Calculated properties

Compound, Case, Theory, Remark, Result
single gas-phase pair of neutral Xe and Pt atoms, "lowest electronic state found, the interaction energy over the bare nuclei's repulsion", scalar-relativistic r2SCAN, "not checked against measurements; lacks spin-orbit coupling, which matters here", screening function (1.2 Å apart) 0.00275; screening function (1.3 Å apart) 0.00190; screening function (1.4 Å apart) 0.00131; screening function (1.5 Å apart) 0.000893; screening function (1.6 Å apart) 0.000597; screening function (1.8 Å apart) 0.000240
single gas-phase pair of neutral O and Cr atoms, "lowest electronic state found, the interaction energy over the bare nuclei's repulsion", scalar-relativistic r2SCAN, not checked against measurements, screening function (0.9 Å apart) 0.0114; screening function (1 Å apart) 0.00680; screening function (1.1 Å apart) 0.00349; screening function (1.2 Å apart) 0.00108; screening function (1.3 Å apart) -0.000654; screening function (1.4 Å apart) -0.00178
single gas-phase pair of neutral Sc and Ni atoms, "lowest electronic state found, the interaction energy over the bare nuclei's repulsion", scalar-relativistic r2SCAN, not checked against measurements, screening function (0.5 Å apart) 0.0632; screening function (0.6 Å apart) 0.0387; screening function (0.7 Å apart) 0.0243; screening function (0.8 Å apart) 0.0159; screening function (0.9 Å apart) 0.0106; screening function (1 Å apart) 0.00699
single gas-phase pair of neutral Sr and Ru atoms, "lowest electronic state found, the interaction energy over the bare nuclei's repulsion", scalar-relativistic r2SCAN, not checked against measurements, screening function (0.3 Å apart) 0.126; screening function (0.35 Å apart) 0.0993; screening function (0.45 Å apart) 0.0641; screening function (0.5 Å apart) 0.0510; screening function (0.6 Å apart) 0.0340; screening function (0.7 Å apart) 0.0238
single gas-phase pair of neutral Be and Pt atoms, "lowest electronic state found, the interaction energy over the bare nuclei's repulsion", scalar-relativistic r2SCAN, not checked against measurements, screening function (0.15 Å apart) 0.302; screening function (0.2 Å apart) 0.222; screening function (0.25 Å apart) 0.170; screening function (0.3 Å apart) 0.134; screening function (0.35 Å apart) 0.107; screening function (0.4 Å apart) 0.0852
single gas-phase pair of neutral K and Ti atoms, "lowest electronic state found, the interaction energy over the bare nuclei's repulsion", scalar-relativistic r2SCAN, not checked against measurements, screening function (0.2 Å apart) 0.268; screening function (0.25 Å apart) 0.214; screening function (0.3 Å apart) 0.169; screening function (0.35 Å apart) 0.135; screening function (0.4 Å apart) 0.109; screening function (0.45 Å apart) 0.0889
single gas-phase pair of neutral Mn and Fe atoms, "lowest electronic state found, the interaction energy over the bare nuclei's repulsion", scalar-relativistic r2SCAN, not checked against measurements, screening function (1.1 Å apart) 0.00353; screening function (1.2 Å apart) 0.00210; screening function (1.3 Å apart) 0.00125; screening function (1.4 Å apart) 0.000772; screening function (1.5 Å apart) 0.000479; screening function (1.6 Å apart) 0.000334
single gas-phase pair of neutral O and V atoms, "lowest electronic state found, the interaction energy over the bare nuclei's repulsion", scalar-relativistic r2SCAN, not checked against measurements, screening function (0.125 Å apart) 0.434; screening function (0.15 Å apart) 0.380; screening function (0.2 Å apart) 0.292; screening function (0.25 Å apart) 0.226; screening function (0.3 Å apart) 0.180; screening function (0.35 Å apart) 0.146
an isolated pair of neutral P and Te atoms, "lowest electronic state found, the interaction energy over the bare nuclei's repulsion", scalar-relativistic r2SCAN, not checked against measurements, screening function (2 Å apart) -0.000407; screening function (2.2 Å apart) -0.000621
single gas-phase pair of neutral Cl and Te atoms, "lowest electronic state found, the interaction energy over the bare nuclei's repulsion", scalar-relativistic r2SCAN, not checked against measurements, screening function (2 Å apart) -0.000243; screening function (2.2 Å apart) -0.000467
single gas-phase pair of neutral Li and Al atoms, "lowest electronic state found, the interaction energy over the bare nuclei's repulsion", scalar-relativistic r2SCAN, not checked against measurements, screening function (0.6 Å apart) 0.0946; screening function (0.7 Å apart) 0.0671; screening function (0.8 Å apart) 0.0486; screening function (0.9 Å apart) 0.0363; screening function (1 Å apart) 0.0280; screening function (1.1 Å apart) 0.0221
single gas-phase pair of neutral P and V atoms, "lowest electronic state found, the interaction energy over the bare nuclei's repulsion", scalar-relativistic r2SCAN, not checked against measurements, screening function (0.45 Å apart) 0.0908; screening function (0.5 Å apart) 0.0752; screening function (0.6 Å apart) 0.0538; screening function (0.7 Å apart) 0.0400
an isolated pair of neutral Mg and Pt atoms, "lowest electronic state found, the interaction energy over the bare nuclei's repulsion", scalar-relativistic r2SCAN, not checked against measurements, screening function (0.6 Å apart) 0.0339; screening function (0.7 Å apart) 0.0233; screening function (0.8 Å apart) 0.0163
single gas-phase pair of neutral Cs and W atoms, "lowest electronic state found, the interaction energy over the bare nuclei's repulsion", scalar-relativistic r2SCAN, not checked against measurements, screening function (0.9 Å apart) 0.00771; screening function (1 Å apart) 0.00549; screening function (1.1 Å apart) 0.00394
single gas-phase pair of neutral F and Ni atoms, "lowest electronic state found, the interaction energy over the bare nuclei's repulsion", scalar-relativistic r2SCAN, not checked against measurements, screening function (0.9 Å apart) 0.0125; screening function (1 Å apart) 0.00767; screening function (1.1 Å apart) 0.00420; screening function (1.2 Å apart) 0.00180; screening function (1.3 Å apart) 0.000200; screening function (1.4 Å apart) -0.000841
an isolated pair of neutral Ba and Hf atoms, "lowest electronic state found, the interaction energy over the bare nuclei's repulsion", scalar-relativistic r2SCAN, "not checked against measurements; lacks spin-orbit coupling, which matters here", screening function (1.8 Å apart) 0.000360; screening function (2 Å apart) 0.000159; screening function (2.2 Å apart) 4.46e-05; screening function (2.4 Å apart) -1.52e-05; screening function (2.6 Å apart) -4.69e-05
single gas-phase pair of neutral N and Tl atoms, "lowest electronic state found, the interaction energy over the bare nuclei's repulsion", scalar-relativistic r2SCAN, "not checked against measurements; lacks spin-orbit coupling, which matters here", screening function (1.4 Å apart) 0.00135; screening function (1.5 Å apart) 0.000764; screening function (1.6 Å apart) 0.000392; screening function (1.8 Å apart) -0.000109; screening function (2 Å apart) -0.000335
an isolated pair of neutral Se and Ir atoms, "lowest electronic state found, the interaction energy over the bare nuclei's repulsion", scalar-relativistic r2SCAN, "not checked against measurements; lacks spin-orbit coupling, which matters here", screening function (1.1 Å apart) 0.00371; screening function (1.2 Å apart) 0.00248; screening function (1.3 Å apart) 0.00161; screening function (1.4 Å apart) 0.00101; screening function (1.5 Å apart) 0.000587; screening function (1.6 Å apart) 0.000292
single gas-phase pair of neutral Ti and Ba atoms, "lowest electronic state found, the interaction energy over the bare nuclei's repulsion", scalar-relativistic r2SCAN, not checked against measurements, screening function (0.3 Å apart) 0.132; screening function (0.35 Å apart) 0.104; screening function (0.4 Å apart) 0.0837; screening function (0.45 Å apart) 0.0685; screening function (0.5 Å apart) 0.0556; screening function (0.6 Å apart) 0.0364
single gas-phase pair of neutral S and Ge atoms, "lowest electronic state found, the interaction energy over the bare nuclei's repulsion", scalar-relativistic r2SCAN, not checked against measurements, screening function (0.2 Å apart) 0.262; screening function (0.25 Å apart) 0.203; screening function (0.3 Å apart) 0.157; screening function (0.35 Å apart) 0.124; screening function (0.4 Å apart) 0.100; screening function (0.45 Å apart) 0.0824
single gas-phase pair of neutral P and Cl atoms, "lowest electronic state found, the interaction energy over the bare nuclei's repulsion", scalar-relativistic r2SCAN, not checked against measurements, screening function (0.45 Å apart) 0.107; screening function (0.5 Å apart) 0.0879; screening function (0.6 Å apart) 0.0622; screening function (0.7 Å apart) 0.0463; screening function (0.8 Å apart) 0.0356; screening function (0.9 Å apart) 0.0271
single gas-phase pair of neutral Au and Bi atoms, "lowest electronic state found, the interaction energy over the bare nuclei's repulsion", scalar-relativistic r2SCAN, "not checked against measurements; lacks spin-orbit coupling, which matters here", screening function (2 Å apart) 4.58e-05; screening function (2.2 Å apart) -2.45e-05; screening function (2.4 Å apart) -5.51e-05
single gas-phase pair of neutral Cl and Ar atoms, "lowest electronic state found, the interaction energy over the bare nuclei's repulsion", scalar-relativistic r2SCAN, not checked against measurements, screening function (0.45 Å apart) 0.100; screening function (0.5 Å apart) 0.0842; screening function (0.6 Å apart) 0.0620; screening function (0.7 Å apart) 0.0477; screening function (0.8 Å apart) 0.0369; screening function (0.9 Å apart) 0.0272
single gas-phase pair of neutral K and Y atoms, "lowest electronic state found, the interaction energy over the bare nuclei's repulsion", scalar-relativistic r2SCAN, not checked against measurements, screening function (1.2 Å apart) 0.00736; screening function (1.3 Å apart) 0.00559; screening function (1.4 Å apart) 0.00426; screening function (1.5 Å apart) 0.00325; screening function (1.6 Å apart) 0.00247; screening function (1.8 Å apart) 0.00141
single gas-phase pair of neutral Mo and Ag atoms, "lowest electronic state found, the interaction energy over the bare nuclei's repulsion", scalar-relativistic r2SCAN, not checked against measurements, screening function (1.3 Å apart) 0.00252; screening function (1.4 Å apart) 0.00179; screening function (1.5 Å apart) 0.00126; screening function (1.6 Å apart) 0.000870; screening function (1.8 Å apart) 0.000384; screening function (2 Å apart) 0.000124
single gas-phase pair of neutral V and Ni atoms, "lowest electronic state found, the interaction energy over the bare nuclei's repulsion", scalar-relativistic r2SCAN, not checked against measurements; r2SCAN's free V atom has a configuration that isn't the lowest in CCSD(T), screening function (1.4 Å apart) 0.000774; screening function (1.5 Å apart) 0.000337; screening function (1.6 Å apart) 4.57e-05; screening function (1.8 Å apart) -0.000283; screening function (2 Å apart) -0.000422
single gas-phase pair of neutral Mn and Pd atoms, "lowest electronic state found, the interaction energy over the bare nuclei's repulsion", scalar-relativistic r2SCAN, not checked against measurements, screening function (1.2 Å apart) 0.00320; screening function (1.3 Å apart) 0.00217; screening function (1.4 Å apart) 0.00144; screening function (1.5 Å apart) 0.000881; screening function (1.6 Å apart) 0.000487; screening function (1.8 Å apart) 2.89e-06
an isolated pair of neutral F atoms, "lowest electronic state found, the interaction energy over the bare nuclei's repulsion", scalar-relativistic r2SCAN, not checked against measurements, screening function (1.3 Å apart) -0.00164
single gas-phase pair of neutral Na and Re atoms, "lowest electronic state found, the interaction energy over the bare nuclei's repulsion", scalar-relativistic r2SCAN, "not checked against measurements; lacks spin-orbit coupling, which matters here", screening function (0.9 Å apart) 0.0113; screening function (1 Å apart) 0.00812; screening function (1.1 Å apart) 0.00584; screening function (1.2 Å apart) 0.00422; screening function (1.3 Å apart) 0.00305; screening function (1.4 Å apart) 0.00221
single gas-phase pair of neutral F and Co atoms, "lowest electronic state found, the interaction energy over the bare nuclei's repulsion", scalar-relativistic r2SCAN, not checked against measurements; r2SCAN's free Co atom has a configuration that isn't the lowest in CCSD(T), screening function (1.3 Å apart) 0.000255; screening function (1.4 Å apart) -0.000809; screening function (1.5 Å apart) -0.00154
single gas-phase pair of neutral Rb and Cd atoms, "lowest electronic state found, the interaction energy over the bare nuclei's repulsion", scalar-relativistic r2SCAN, not checked against measurements, screening function (2.2 Å apart) 0.000308; screening function (2.4 Å apart) 0.000202; screening function (2.6 Å apart) 0.000126; screening function (2.8 Å apart) 7.27e-05; screening function (3 Å apart) 3.6e-05; screening function (3.25 Å apart) 6.93e-06
an isolated pair of neutral Cl and Pd atoms, "lowest electronic state found, the interaction energy over the bare nuclei's repulsion", scalar-relativistic r2SCAN, not checked against measurements, screening function (1.2 Å apart) 0.00432; screening function (1.3 Å apart) 0.00287; screening function (1.4 Å apart) 0.00182; screening function (1.5 Å apart) 0.00106; screening function (1.6 Å apart) 0.000515; screening function (1.8 Å apart) -0.000152